Calculated properties

When SrY2AgAu2In3 [Amm2] is calculated with r2SCAN, the C44 is 37.1 GPa, the C55 is 54.5 GPa and the C66 is 45.4 GPa.